Formula, System, Theory, Remark, Result
zinc blende Zn0.67Mg0.33O with Be on 8.33% of the cation sites, "stress-free, one quasi-random Zn28Mg16Be4O48 cell", r²SCAN+rVV10, -, effective coordination number of Zn 4.0; mean bond length of Zn 1.967 Å; effective coordination number of Mg 4.0; mean bond length of Mg 1.957 Å; effective coordination number of Be 4.0; mean bond length of Be 1.699 Å
(O₂)_i in amorphous In–Ga–Zn–O (In:Ga:Zn = 5:1:3), "at a site beside a void where it rests at charge 0 as a triplet O2 molecule, with O bonded to Zn at 2.40 Å, In at 2.62 Å, and O bonded to no metal", DD-PBE0, "a learned potential made the glass; not checked against measurements, and a related check on crystals missed; one site in one model", effective correlation energy U 0.10 eV
"amorphous mixed oxide of indium, gallium and zinc in the atomic proportions 1:1:2", "O atom (neighbours Zn at 1.84 Å (which has 3 O), Zn at 1.95 Å (4 O), Zn at 2.16 Å (5 O), In at 2.21 Å (6 O)), melt-quench model no. 1, without defects, 1 eV smearing, energy calibration from the experimental ZnO peak position", LAK with a full core hole on r²SCAN geometries, not checked against measurements; a learned potential made the glass, peak cross-section of the O K-edge absorption (1st of 3 peaks) 0.87 Mb; peak cross-section of the O K-edge absorption (2nd of 3 peaks) 0.78 Mb; peak cross-section of the O K-edge absorption (3rd of 3 peaks) 0.43 Mb
amorphous Ga-Zn oxide (Ga:Zn = 1:1), "O atom (bonded to 4 Zn; 3.93 Å from the defect) at an O vacancy holding two H (charge +2; as one H on metal and a hydroxyl; the missing O was bonded to 2 Ga and 1 Zn; nearest metals Ga at 1.7 Å, Ga at 2.1 Å, Zn at 2.2 Å, Zn at 3.3 Å and Zn at 3.5 Å)", LAK on r²SCAN geometries, such values missed their lab check; a learned potential made the glass, quadrupole coupling C_Q of ¹⁷O 1.63 MHz
SiCl₃N(CH₃)₂* → SiCl₂N(CH₃)₂* + Cl* on Co/Si-terminated CoSi(100), -, rev-vdW-DF2, "not checked against measurements; an adsorbed state has a lower form, perhaps behind a barrier", reaction energy (each species adsorbed separately) -1.40 eV
cubic CeO₂, substitutional B impurity at the Ce site, r²SCAN with HSE06 band edges, this method missed its lab check, highest stable charge 3 e; lowest stable charge -1 e
"Si-doped GaN (P63mc, 2.78% of N sites substituted, 1.2×10²¹ cm⁻³)", "neutral dopants arranged periodically, fixed undoped r2SCAN cell, without spin-orbit interaction", TASK on r²SCAN geometries, not checked against measurements, magnetic moment per dopant 1 μB; magnetic moment on Si 0.20 μB; magnetic moment on Si's neighbors 0.15 μB
gaseous CoBr(CO)3, name: bromotricarbonylcobalt, B2GP-PLYP-D3(BJ)//ωB97X-D3(BJ), not checked against measurements; a ground state's spin is unsure, vertical ionization energy 9.48 eV; adiabatic ionization energy 8.93 eV